Computed values

## m-hafnium dioxide, lutetium–tantalum defect pair (Lu_Hf–Ta_Hf), charge -1, spin 1/2, about C1 symmetry, nucleus: Ta with 7 O at 2.00 to 2.24 Å, part of the defect and with the most spin
DD-PBE0 on HSE06 geometries results
remark: transition-metal guests' couplings missed their lab check; much of the isotropic part may be the PAW potential's error; the PAW potential made test molecules' isotropic parts too large; the orbital term is left out, and may be large; the isotropic part lacks core polarization
isotropic hyperfine coupling constant of ¹⁸¹Ta: -538 MHz